Calculated properties

Q: What does PBEsol+SOC give for hexagonal Au1 In3 Pt2 Y3 (space group P-62m, hexagonal)?
A: The density of states N(E) averaged over approximately EF ± 0.2 eV is 0.495 states/eV per atom.